DFT results

formula	symmetry	case	method	remark	surface energy [J/m²]	measured
sodium bismuth disulfide(11-20) surface	R-3m	thickness t = 4.0 Å	WC	doubtful: it includes the strain energy of another functional's geometry	0.31	-
α-quartz silicon(IV) oxide(0001) surface	-	thickness t = 12.7 Å	SevenNet-l3i5 (machine-learned potential)	-	2.18	SiO2 (quartz, P3121): mean surface energy = 0.78 J/m² (powder)